Calculated properties

Calculations on a neutral In vacancy in Ti3In (space group Fm-3m) (32-atom cell, Ti-rich) with BEEF-vdW (remark: doubtful: it includes the strain energy of another functional's geometry) yield a formation energy of 2.1 eV.
With r²SCAN+D3(BJ)-ATM, we obtain for a neutral Zn vacancy defect (next to 4 Te) in Cd1 S1 Te2 Zn2 (space group P3m1, No. 156) (24-atom supercell, referenced to the pure elements) (remark: doubtful) a formation energy of 2.6 eV.
Calculations on a neutral Sc-on-Mg antisite in MgScNb2N4 (space group P2/m) (32-atom cell, from the pure elements) with r²SCAN yield a formation energy of -2.2 eV.
With AM05, we obtain for a neutral Pd vacancy defect (site 1 of 2) in Ge3 Pd3 Ti2 W1 (space group Amm2, No. 38) (36-atom supercell, referenced to the pure elements) (remark: doubtful: it includes the strain energy of another functional's geometry) a formation energy of 1.5 eV.